Computed values

Q: What does r2SCAN on HSE06 geometries give for the complex formed by substitutional Y on the Zr site and substitutional Si on the Zr site in monoclinic ZrO2 (charge 0, spin 1/2, about C1 symmetry, nucleus: Zr with 7 O at 2.05 to 2.22 Å, 2.19 Å from the atom with the most spin) (remark: a lower, rearranged state exists; the isotropic part is numerically unsure by about 3 MHz; the isotropic part lacks core polarization; in a test radical the isotropic part was over 25% off the all-electron value)?
A: The ⁹¹Zr isotropic hyperfine coupling constant is 12.8 MHz.

Task: estimate the r2SCAN on HSE06 geometries result for the complex formed by substitutional Sc on the Hf site and substitutional La on the Zr site in ordered Hf0.5Zr0.5O2 [Pc] (polar orthorhombic phase, Hf and Zr in alternate (001) planes, charge -1, spin 1/2, about C1 symmetry, nucleus: Zr with 7 O at 2.03 to 2.28 Å, 2.09 Å from the atom with the most spin) (remark: this charge is never the stable one; the isotropic part is numerically unsure by about 3 MHz; the isotropic part lacks core polarization; in a test radical the isotropic part was over 25% off the all-electron value).
Answer: ⁹¹Zr isotropic hyperfine coupling constant 12.5 MHz